First-principles data

BiVC2 [P63mc] / r2SCAN+D3(BJ) / cell length a: 3.341 angstrom / length of lattice vector c: 14.14 angstrom / ρ: 6.897 g/cm³ / mean nearest-neighbor separation: 2.015 angstrom
MgCdV3O8 [P63mc, #186] / PBE+U / cell length a: 6.021 angstrom / length of lattice vector c: 9.791 angstrom
Hf3SiO8 [P2/m, #10], under 8 GPa / PBEsol / cell length a: 4.586 angstrom / unit-cell parameter b: 3.091 angstrom / length of lattice vector c: 9.271 angstrom / ρ: 8.740 g/cm³ / mean nearest-neighbor separation: 1.932 angstrom / smallest first-neighbour distance of oxygen: 1.704 angstrom
W3MoTe8 [Pmm2] / rev-vdW-DF2 / cell length a: 3.536 angstrom / unit-cell parameter b: 14.10 angstrom / length of lattice vector c: 6.125 angstrom / ρ: 9.073 g/cm³ / mean nearest-neighbor separation: 2.735 angstrom